Simulation summary

With HISS, we obtain for interstitial O near the interface of SiO2 on the polar faces of 4H-SiC (0.3 Å into the 4H-SiC from interface 1, the Si face, (0001), of 4H-SiC against SiO2, bonded to 1 C + 1 Si at charge 0, bonded to 2 Si at charge -2) (remark: one site in one model; its rebonding leaves an atom further out short of a bond; the defect moves or rebonds away from this site; its depth differs with its charge; the same calculation in HSE06 missed its lab check) an effective correlation energy U_eff at charge state -1 of -1.94 eV.
With HSE06 on r2SCAN geometries, we obtain for an O atom (bonded to 2 Ga and 1 Zn at 1.83 to 1.96 Å) in a-In–Ga–Zn–O with cation ratio In:Ga:Zn = 2:1:2 (quenched, defect-free, sample ID 7) (remark: such values missed their lab check; a learned potential made the glass) a C_Q (e²qQ/h) of ¹⁷O of 5.10 MHz.
With rev-vdW-DF2, we obtain for the reaction N2H4* → 2 NH2* on Ru(0001) precovered with 1.3 hfac per nm² (1.59 nm² cell, hfac: hexafluoroacetylacetonate) a nitrogen–nitrogen distance in the transition structure (bond being broken) of 2.00 Å, a magnitude of the imaginary frequency at the transition state in the rigid-slab approximation of 335 1/cm, a q$_{Bader}$(ads) at the TS of -0.04 e and an E$_{ZPE}$(TS) − E$_{ZPE}$(IS) of -0.13 eV.
Calculations on an H atom (neighbours Ga at 1.61 Å (which has 3 O), Zn at 1.73 Å (3 O); nearest O at 2.39 and 2.66 Å) at an O vacancy holding two H (charge 0; as two H on metals; the missing O was bonded to 2 Ga and 1 Zn; nearest metals Ga at 1.7 Å, Ga at 1.9 Å, Zn at 2.0 Å, Ga at 3.0 Å and Ga at 3.2 Å) in amorphous oxide of Ga and Zn in the atomic ratio 5:1 with HSE06 on r2SCAN geometries (remark: such values missed their lab check, which had only other elements; a learned potential made the glass) yield a ²H C_Q of 0.103 MHz and a η (EFG) of 0.04.